First-principles data

crystal  symmetry  functional  result
Fe2Pt  P63/mmc  r2SCAN + spin-orbit coupling  Pt orbital moment for magnetization along the c axis 0.073 Bohr magnetons; orbital moment μ<sub>L</sub> of Pt for spins parallel to the a axis 0.085 Bohr magnetons
NbS<sub>4</sub>  #15  r2SCAN+rVV10 shifted to the HSE06 gap  α<sub>direct</sub> at λ = 589 nm 20 per μm